Calculated properties

Task: estimate the WC result for a neutral O monovacancy in a sheet of lithium hydroxide (LiOH) (24-atom supercell, referenced to the pure elements).
Answer: formation energy 4.19 eV

Task: estimate the r2SCAN+rVV10 result for a neutral Ti monovacancy in TiVS4 (titanium vanadium sulfide) (P-3m1) ((0001) biaxial strain ε = -2.4%, 24-atom cell, relative to the pure elements) (remark: doubtful: it includes the strain energy of another functional's geometry).
Answer: formation energy 7.31 eV

Q: What does AM05 give for a neutral Si vacancy (site 1 of 3) in HfTiZr2Si4O16 (C2) (24-atom cell, from the pure elements) (remark: doubtful: it includes the strain energy of another functional's geometry)?
A: The formation energy is 13.44 eV.

Task: estimate the GGA-PBE result for a neutral Ta monovacancy in rock-salt tantalum monocarbide (in the carbon-rich limit, using a cell of 32 atoms).
Answer: formation energy 2.75 eV

Task: estimate the GGA-PBE result for a neutral Si monovacancy in Ge3Si3N8 (R3) (28-atom supercell, referenced to the pure elements).
Answer: formation energy 9.58 eV

Q: What does PET-OMat-S (machine-learned potential) give for neutral H in an interstitial position in La2TiBiO6 (lanthanum titanium bismuth oxide) (R3) (30-atom supercell, referenced to the pure elements)?
A: The formation energy is -0.14 eV.

Task: estimate the AM05 result for a neutral In monovacancy in Sc3InN4 (scandium indium nitride) (Pm-3m) (32-atom supercell, referenced to the pure elements) (remark: doubtful: it includes the strain energy of another functional's geometry).
Answer: formation energy 4.16 eV

Q: What does GGA-PBE give for a neutral Y monovacancy in LaYNi2C4 (lanthanum yttrium nickel carbide) (Pmm2) (32-atom supercell, referenced to the pure elements)?
A: The formation energy is 2.94 eV.

Q: What does PBE+D3(BJ) give for a neutral S monovacancy (site 7 of 8) in MoReSn2S8 (molybdenum rhenium tin sulfide) (P3m1) (36-atom supercell, referenced to the pure elements)?
A: The formation energy is 1.16 eV.

Task: estimate the r²SCAN result for a neutral P monovacancy (next to 3 Ga and 1 In) in In2GaP2As (P3m1) (24-atom supercell, referenced to the pure elements).
Answer: formation energy 2.86 eV

Q: What does r²SCAN give for a neutral lattice vacancy (site 1 of 2) in 4H-germanium ((0001) biaxial strain ε = -3%, 32-atom cell, relative to the pure elements) (remark: doubtful: it includes the strain energy of another functional's geometry)?
A: The formation energy is 2.79 eV.

Task: estimate the GGA-PBE result for the neutral In self-interstitial in cesium silver indium chloride double perovskite (Fm-3m) (30-atom supercell, referenced to the pure elements) (remark: doubtful: it includes the strain energy of another functional's geometry).
Answer: formation energy 2.40 eV

Q: What does MACE-MPA-0 (machine-learned potential) give for neutral antisite Ge on the Sn sublattice in SnGeO2 (P4/nmm) ((001) biaxial strain ε = -0.75%, 32-atom cell, relative to the pure elements) (remark: doubtful: it includes the strain energy of another functional's geometry)?
A: The formation energy is 0.41 eV.

Q: What does SevenNet-l3i5 (machine-learned potential) give for the neutral Ti self-interstitial in beta-bismuth tetratitanate (34-atom supercell, referenced to the pure elements)?
A: The formation energy is -0.35 eV.

Task: estimate the LDA result for a neutral O interstitial in WMoSeTe3 (P3m1) (24-atom cell, from the pure elements) (remark: doubtful: it includes the strain energy of another functional's geometry).
Answer: formation energy -1.21 eV

Q: What does PET-OMAD-S (machine-learned potential) give for neutral antisite Hf on the Ta sublattice in HfTaC2 (hafnium tantalum carbide) (R-3m) (28-atom supercell, referenced to the pure elements)?
A: The formation energy is -0.60 eV.

Q: What does GGA-PBE give for a neutral Al monovacancy (site 1 of 2) in Al3GaO6 (aluminum gallium oxide) (R-3) (40-atom supercell, referenced to the pure elements)?
A: The formation energy is 12.09 eV.

Task: estimate the LDA result for a neutral Ge vacancy in Ge3N4 (I-43d) (28-atom cell, N-rich) (remark: doubtful: it includes the strain energy of another functional's geometry).
Answer: formation energy 7.81 eV

Task: estimate the PET-OMat-S (machine-learned potential) result for a neutral Te monovacancy in a sheet of gallium(II) telluride (GaTe) (in the tellurium-rich limit, using a cell of 36 atoms).
Answer: formation energy 2.43 eV

Q: What does LDA give for a neutral In vacancy in InAl3As4 (R3m) (32-atom cell, from the pure elements) (remark: doubtful: it includes the strain energy of another functional's geometry)?
A: The formation energy is 3.52 eV.

Task: estimate the r²SCAN result for a neutral N monovacancy (site 6 of 6) in W3Mo5N8 (tungsten molybdenum nitride) (Cm) (32-atom supercell, referenced to the pure elements).
Answer: formation energy 2.22 eV

Task: estimate the MACE-MPA-0 (machine-learned potential) result for neutral Cu in an interstitial position in In2Ga2AlP5 (indium gallium aluminum phosphide) (Cm) (30-atom supercell, referenced to the pure elements).
Answer: formation energy 1.51 eV

Task: estimate the GGA-PBE result for a neutral H interstitial in NiS (P42/mmc) (32-atom cell, S-rich).
Answer: formation energy -0.03 eV

Q: What does LDA give for a neutral Mo monovacancy in TiMoSe2Te2 (P-6m2) (24-atom supercell, referenced to the pure elements)?
A: The formation energy is 5.10 eV.

Q: What does rev-vdW-DF2 give for neutral N in an interstitial position in WC-type tantalum arsenide (in the arsenic-rich limit, using a cell of 36 atoms) (remark: doubtful: it includes the strain energy of another functional's geometry)?
A: The formation energy is 0.22 eV.

Task: estimate the r²SCAN result for a neutral Ta monovacancy in sodium tetrathiotantalate (Na3TaS4) (P-43m) (32-atom supercell, referenced to the pure elements).
Answer: formation energy 10.13 eV

Q: What does MACE-MPA-0 (machine-learned potential) give for a neutral O monovacancy in hexagonal lithium peroxide (P63/mmc) (in the oxygen-rich limit, using a cell of 32 atoms)?
A: The formation energy is 1.03 eV.

Q: What does GGA-PBE give for a neutral P monovacancy (site 3 of 3) in In3GaAl2P6 (indium gallium aluminum phosphide) (P-4m2) (24-atom supercell, referenced to the pure elements)?
A: The formation energy is 2.61 eV.

Task: estimate the PW91 result for a neutral Ni monovacancy (site 1 of 2) in CoNi3Si8 (cobalt nickel silicide) (C2/m) (36-atom supercell, referenced to the pure elements) (remark: doubtful: it includes the strain energy of another functional's geometry).
Answer: formation energy 2.37 eV

Task: estimate the MACE-MPA-0+D3(BJ) (machine-learned potential) result for a neutral Te monovacancy in Sb2Se2Te (R3m) ((0001) biaxial strain ε = +3%, 35-atom cell, relative to the pure elements).
Answer: formation energy 1.36 eV

Q: What does r²SCAN give for a neutral H interstitial in TaNbC2 (R-3m) (28-atom cell, from the pure elements) (remark: doubtful: it includes the strain energy of another functional's geometry)?
A: The formation energy is 1.95 eV.

Task: estimate the revPBE result for a neutral P-on-Nb antisite in NbP (I41md) (36-atom cell, Nb-rich) (remark: doubtful: it includes the strain energy of another functional's geometry).
Answer: formation energy 6.17 eV